Computed values

Formula & Space group & Method & Remark & Mixing enthalpy with respect to I4/mcm BaZrO$_3$ and I4/mcm MgZrO$_3$ [meV atom⁻¹] \\
\hline
BaMgZr$_2$O$_6$ & I-42m, tetragonal & LDA & doubtful: it includes the strain energy of another functional's geometry & -16.36 \\